{"compound": "N7 Nb3 Ta2 V2", "space_group": "No. 156", "method": "DFT-PBEsol", "enthalpy of formation [eV/atom]": -1.33}